r2SCAN meta-GGA run on CsTl(SO4)2 (#147) finished: electron DOS effective mass = 1.7 mₑ, N_C (300 K) = 5.5e+19 per cm³, energy difference between the first and second conduction bands = 3.86 eV, effective hole mass = 5.6 mₑ, m_h* (DOS) = 8.9 mₑ, effective density of states in the valence band at room temperature = 6.6e+20 per cm³
r2SCAN meta-GGA run on Sc3Zr3RuBi2 (#189) finished: real part of the relative permittivity at 633 nm = 2.3, absorptive part ε_2 of the complex permittivity for 633 nm light = 18
r2SCAN+SOC run on Na5NpO6 (#12) finished: spin-splitting energy ΔE (VB) = 0.00 meV, VB spin-splitting coefficient α = 0.00 eV Å, SOC-induced conduction-band spin splitting = 0.00 meV, conduction band spin splitting parameter α_c = 0.00 eV Å
r2SCAN meta-GGA run on Y5Au2Bi (#140) finished: bulk resistivity times mean free path along the axis where the product is largest = 32.0 ×10⁻¹⁶ Ω m²
r2SCAN shifted to the HSE06 gap run on KAgSO4 (P31c) finished: real part of the refractive index at 589 nm with the electric field perpendicular to c = 1.62, RI at 589 nm (along c) = 1.61
r2SCAN meta-GGA run on B-type Sc2O3 (C2/m) finished: energy separation between the two highest valence bands = 0.10 eV
r2SCAN meta-GGA run on Nb2Co (#140) finished: distance between nearest cobalt atoms = 2.50 angstrom, Nb–Co nearest-neighbor distance = 2.60 angstrom
r2SCAN meta-GGA run on CaAu2Ge2 (#139) finished: Fermi-level density of states g(E_F) in the presence of SOC = 0.28 per eV per atom
r2SCAN meta-GGA run on CaRh2Si2 (I4/mmm) finished: Ca 3d projected DOS at the Fermi level (states/eV per Ca atom) = 0.23, Rh 4d projected DOS at the Fermi level (states/eV per Rh atom) = 0.25, Si 3p projected DOS at the Fermi level (states/eV per Si atom) = 0.22
r2SCAN meta-GGA run on Sc2CoAu (#123) finished: optical reflectivity R at 450 nm = 45 %, optical reflectivity R at 550 nm = 48 %, optical reflectivity R at 633 nm = 44 %, optical reflectivity R at 650 nm = 44 %
r2SCAN meta-GGA run on Sr2IrPd3Sb4 (P-4m2) finished: Drude plasma energy ħΩ_p = 3.88 eV, √⟨v_F²⟩ = 5.04 ×10⁵ m/s, product of resistivity and mean free path = 18.0 ×10⁻¹⁶ Ω m², ω_p,min = 1.53 eV, largest intraband plasma frequency = 4.63 eV, ρλ product along the best axis = 12.7 ×10⁻¹⁶ Ω m²
r2SCAN meta-GGA run on CoSnSb (#216) finished: elastic stiffness C11 = 177 GPa, elastic stiffness C12 = 68.6 GPa, elastic stiffness C44 = 16.2 GPa
r2SCAN meta-GGA run on NaGd(NH2)4 (#15) finished: maximum integrated spin magnetization within an atomic sphere = 6.89 Bohr magnetons
r2SCAN meta-GGA run on La3Rh2Cu2Ge4 (#71) finished: interband part of Im ε(ω) at a photon energy of 0.5 eV = 43, interband part of Im ε(ω) at a photon energy of 0.75 eV = 27, interband part of Im ε(ω) at a photon energy of 1 eV = 30, interband part of Im ε(ω) at a photon energy of 1.25 eV = 19, interband part of Im ε(ω) at a photon energy of 1.5 eV = 17, interband part of Im ε(ω) at a photon energy of 2 eV = 14
HSE06 hybrid DFT run on EuCoTeO6 (#163) finished: computed minimum direct band gap = 2.77 eV
r2SCAN meta-GGA run on La2PdZnAs2O2 (#115) finished: elastic stiffness C11 = 151 GPa, elastic stiffness C12 = 46.2 GPa, elastic stiffness C13 = 67.3 GPa, elastic stiffness C33 = 87.6 GPa, elastic stiffness C44 = 32.1 GPa, elastic stiffness C66 = 46.6 GPa